Compound; Space group; Functional; Bulk modulus K [GPa]
CrO40S8Ti7; P1; r²SCAN; 56